{"compound": "Ga5P3Se3", "space_group": "Pmm2", "method": "r²SCAN", "remark": "without LO-TO splitting", "top optical phonon [cm-1]": 387}
{"compound": "BaLaAuGa", "space_group": "F-43m", "method": "PET-OMat-S (machine-learned potential)", "remark": "without LO-TO splitting", "top optical phonon [cm-1]": 112}
{"compound": "FeNbPt2", "space_group": "P4/mmm", "method": "r²SCAN", "remark": "without LO-TO splitting", "top optical phonon [cm-1]": 201}
{"compound": "CaIn2O6Sn", "space_group": "R3", "system": "at 12 GPa", "method": "PET-OMat-S (machine-learned potential)", "remark": "without LO-TO splitting", "top optical phonon [cm-1]": 637}
{"compound": "GaI6In", "space_group": "C2", "method": "PET-MAD-S 1.6+D3(BJ) (machine-learned potential)", "remark": "without LO-TO splitting", "top optical phonon [cm-1]": 181}
{"compound": "Cr3Mo2WB6", "space_group": "C2", "system": "on the lattice of Ta3Mo2WB6", "method": "MACE-MPA-0 (machine-learned potential)", "remark": "without LO-TO splitting", "top optical phonon [cm-1]": 608}
{"compound": "AgCuSe4SiZn", "space_group": "I-4", "system": "+0.5% biaxial strain in the (100) plane", "method": "HSE06", "remark": "without LO-TO splitting", "top optical phonon [cm-1]": 415}
{"compound": "BNaO4Ti", "space_group": "I-4", "method": "PBEsol", "remark": "without LO-TO splitting", "top optical phonon [cm-1]": 961}
{"compound": "GaIn5P4Sb2", "space_group": "C222", "system": "+0.5% uniaxial strain along [010]", "method": "HSE06", "remark": "without LO-TO splitting", "top optical phonon [cm-1]": 331}
{"compound": "AlInMgO4", "space_group": "R3m", "method": "PBEsol", "remark": "without LO-TO splitting", "top optical phonon [cm-1]": 703}
{"compound": "chalcopyrite magnesium germanium phosphide", "system": "at 1.5 GPa", "method": "PBEsol", "remark": "without LO-TO splitting", "top optical phonon [cm-1]": 392}
{"compound": "InKSe", "space_group": "Cmcm", "system": "on the lattice of KAuSe", "method": "PBEsol", "remark": "without LO-TO splitting", "top optical phonon [cm-1]": 221}
{"compound": "CoH6Y", "space_group": "R-3m", "method": "PET-OMat-S (machine-learned potential)", "remark": "without LO-TO splitting", "top optical phonon [cm-1]": 1954}
{"compound": "HfPtS3Se", "space_group": "Cm", "method": "rVV10", "remark": "without LO-TO splitting", "top optical phonon [cm-1]": 345}
{"compound": "AlAs4Ga2In", "space_group": "R3m", "system": "on the lattice of InGa2AlP4", "method": "PBEsol", "remark": "without LO-TO splitting", "top optical phonon [cm-1]": 413}
{"compound": "Lu6O2Pb3", "space_group": "I4/mmm", "method": "LDA", "remark": "without LO-TO splitting", "top optical phonon [cm-1]": 394}